Computed values

Ta4Nb2MoW5 intermetallic (space group I4mm) was studied in PBEsol, where its longitudinal speed of sound in a polycrystal equals 4.777 km/s, its transverse speed of sound in a polycrystal equals 2.288 km/s and its elastic Debye temperature equals 301.1 K.
Within revTPSS, Nb3As (niobium arsenide) (space group Pm-3n) is found to have an energy of formation of -0.45 eV per atom.
AgGa2PTe2 (space group I-4m2) was studied in MS2, where its calculated smallest direct gap equals 0.378 eV.
Within r²SCAN+D3(BJ), In6ZnGeN8 (space group P-42m) is found to have an energy of formation of -0.13 eV per atom.